First-principles data

non-crystalline InGaZnO4 formed by cooling at 3 kelvin per picosecond, In atom (neighbours O at 2.09, 2.20, 2.25, 2.28 and 2.28 Å; nearest metal Ga at 3.07 Å; 2.06 Å from the defect) with the most spin in its sphere at an O vacancy (charge +1; the missing O was bonded to 3 In and 1 Zn; nearest metals In at 2.1 Å, Zn at 2.2 Å, In at 2.6 Å, In at 3.1 Å and In at 3.3 Å) by HSE06 on r²SCAN geometries (remark: a learned potential made the glass; it may ionize in a larger cell; this form is never the stable one in HSE06) => s contribution to the local spin moment in the PAW sphere 0.104 electrons, α minus β p-electron population in the atom's PAW sphere 0.036 electrons, d-projected spin population within the atomic PAW sphere 0.004 electrons